{"compound": "HfSi3O8", "space_group": "Fmm2, No. 42", "system": "at a pressure of 3 GPa", "method": "DFT-PBE", "mean atomic volume [Å3/atom]": 20.0}
{"compound": "Tl2Cs2BrCl5", "space_group": "I4mm, No. 107", "method": "DFT-PBEsol", "lattice parameter along the a axis [Å]": 7.815, "lattice constant c [Å]": 11.31, "volumetric mass density [g/cm^3]": 4.478, "nearest-neighbor distance averaged over all atoms [Å]": 2.873, "shortest Tl–neighbor distance in the first coordination shell [Å]": 2.608, "longest Tl–neighbour distance in the first coordination sphere [Å]": 3.078}